Simulation summary

1. C$_4$VW$_3$ (P6$_3$/mmc), partner: Ni(001): a learned potential, on a structure that it relaxed and DFT didn't MLIP work of adhesion W$_{ad}$ with Ni(001) (MLIP-relaxed structure, no DFT relaxation) 3.63 J/m^2, wetting ratio W$_{ad}$/2γ with Ni(001) (ML potential at its own optimized geometry, not DFT-optimized) 0.68, ML-potential excess energy per unit area of the interface with Ni(001) (relaxed with the same potential only, not with DFT) 3.05 J/m^2